{"formula": "HfZrO4", "sg": "P21", "case": "interstitial As, an ordered alloy", "xc": "HSE06", "distance from the As atom to its nearest neighbour, O (charge +5) [Å]": 1.79, "distance from the As atom to its nearest neighbour, O (charge +3) [Å]": 1.72, "distance from the As atom to its nearest neighbour, O (charge +1) [Å]": 1.83, "distance from the As atom to its nearest neighbour, O (charge -1) [Å]": 1.85}
{"formula": "α-Al₂O₃", "sg": "R3̄c, no. 167", "case": "arsenic interstitial defect", "xc": "HSE06", "distance from the As atom to its nearest neighbour, O (charge +3) [Å]": 1.75, "distance from the As atom to its nearest neighbour, O (charge +1) [Å]": 1.89, "distance from the As atom to its nearest neighbour, O (charge -1) [Å]": 1.79}
{"formula": "baddeleyite-type HfO₂", "case": "oxygen-site arsenic, 4e Wyckoff site with mixed coordination by hafnium (3) and oxygen (1), ⟨d⟩ = 2.19 Å over all neighbours", "xc": "HSE06", "distance from the As atom to its nearest neighbour, O (charge +1) [Å]": 1.97, "displacement of the As atom from the lattice site (charge +1) [Å]": 1.34, "distance from the As atom to its nearest neighbour, Hf (charge -1) [Å]": 2.45, "displacement of the As atom from the lattice site (charge -1) [Å]": 0.97}
{"formula": "tetragonal perovskite BaTiO₃", "case": "barium-site arsenic", "xc": "DD-RSH-CAM", "remark": "the perfect host is probably unstable at 0 K", "distance from the As atom to its nearest neighbour, O (charge +3) [Å]": 1.72, "displacement of the As atom from the lattice site (charge +3) [Å]": 1.41, "distance from the As atom to its nearest neighbour, O (charge +2) [Å]": 1.81, "displacement of the As atom from the lattice site (charge +2) [Å]": 1.17, "distance from the As atom to its nearest neighbour, O (charge +1) [Å]": 1.81, "displacement of the As atom from the lattice site (charge +1) [Å]": 0.98}